Computed values

An ordered monolayer of the thiol C4H10S (R-SH → RS* + ½ H2, R = butyl) on bare Al(111) (3.63 molecules per nm², 1 per cell) was studied in optB88-vdW on rev-vdW-DF2 geometries (remark: this kind of calculation missed its lab check; such changes were mostly too negative; noisy by about 0.05 eV; a thicker slab binds a little more weakly), where its ΔΦ equals -0.80 eV.
Within optB86b-vdW on r²SCAN geometries, Au interstitial migration in titanium diboride (TiB₂) (space group P6/mmm) (remark: not checked against measurements) is found to have a migration barrier within the (001) plane of 2.71 eV, an upper-bound activation energy for migration in three dimensions of 3.27 eV, an energy of the true interstitial relative to the lowest-energy configuration, in which it occupies a host site of 2.31 eV and a diffusion barrier between interstitial sites, excluding paths that rest on a host atom's site of 0.40 eV.
Within HSE06+rVV10 on r²SCAN+rVV10 geometries, one scandium atom on free-standing monolayer 1H-WSe₂ with a vacancy of one tungsten and three of its selenium neighbours (cut from the upper face) (remark: not checked against measurements; leaving the opening costs more) is found to have an out-of-plane diffusion barrier across the sheet from the top side, from the landing site of 0.35 eV and an energy barrier for penetration through the sheet from below, measured from the landing site of 0.01 eV.
the reaction MoCl5* + Si* → MoCl4* + SiCl* on Mo(321) precovered with 5.4 Si per nm² (1.11 nm² cell) was studied in harmonic transition-state theory on r²SCAN+rVV10//rev-vdW-DF2 (remark: the same calculation in rev-vdW-DF2 missed its lab check on clean surfaces' barriers; an adsorbed state may be short-lived; it may split as it lands; a lower minimum lies just before the saddle; may be too fast, as any rise to the separated fragments isn't counted), where its log10 of the forward rate coefficient in s⁻¹ per surface site at 200 °C, for unit coverages of the reactants equals 13.0, its log10 of the forward rate coefficient in s⁻¹ per surface site at 300 °C, for unit coverages of the reactants equals 13.1 and its log10 of the forward rate coefficient in s⁻¹ per surface site at 400 °C, for unit coverages of the reactants equals 13.0.